Simulation summary

Q: What does DFT-LDA give for BaAl₂TiO₆ in P4/mmm?
A: The theoretical VBM–CBM gap is 0.37 eV.

Task: estimate the WC result for K₃NbO₈ in I4̄2m.
Answer: theoretical VBM–CBM gap 2.79 eV

Task: estimate the HSE06@PBE result for PbSi2C3 in P63mc.
Answer: theoretical VBM–CBM gap 1.25 eV

Q: What does PBE+D3(BJ) give for CuSe in P4/nmm (-1.5% uniaxial strain along [100])?
A: The theoretical VBM–CBM gap is 0.00 eV.